crystal; system; theory; remark; three-axis average of the transverse orbital MR at a field-mean free path product of 100 T nm [%]; three-axis average of the transverse orbital MR at a field-mean free path product of 1000 T nm [%]; longitudinal orbital MR (three-axis average, field × mean free path = 100 T nm) [%]; longitudinal orbital MR (three-axis average, field × mean free path = 1000 T nm) [%]
C16 NiZr2; r2SCAN structure; HSE06 + Boltzmann transport with a constant mean free path; not checked against measurements; 2.3; 55; 1.0; 20